Q: What does r²SCAN give for YAuSi3 (space group P2/m)?
A: The optical reflectivity R at 450 nm is 52 %, the optical reflectivity R at 550 nm is 51 %, the optical reflectivity R at 633 nm is 52 % and the optical reflectivity R at 650 nm is 52 %.